alpha-quartz silica (P3221, trigonal), nitrogen incorporated on the oxygen sublattice, charge +1, spin 1, about C1 symmetry, nucleus: O with 2 Si at 1.58 to 1.63 Å, 2.66 Å from the atom with the most spin by PBEsol on HSE06 geometries (remark: HSE06, which gave the structure, may spread the hole too far) => isotropic ¹⁷O hyperfine constant A_iso -3.17 MHz, anisotropic part b of the ¹⁷O hyperfine interaction (A∥ = a_iso + 2b) -3.58 MHz, ¹⁷O quadrupolar coupling constant C_Q -4.58 MHz, N↑ − N↓ in the atom's Voronoi cell 0.046 electrons